First-principles data

crystal, symmetry, case, functional, result
rhombohedral Sc2InGaO6, "R3, no. 146", under biaxial strain of +0.5% in the (0001) plane, MACE-MPA-0 (machine-learned potential), E(ε) − E(0) 0.621 meV/atom; half-trace of the in-plane stress tensor (compression negative) 1.661 GPa
Sn2CO2, -, "sheet, +3% biaxial strain in its plane", MACE-MPA-0+D3(BJ) (machine-learned potential), E(ε) − E(0) 11.73 meV/atom; mean in-plane stress (σxx + σyy)/2 (negative in compression) 2.521 N/m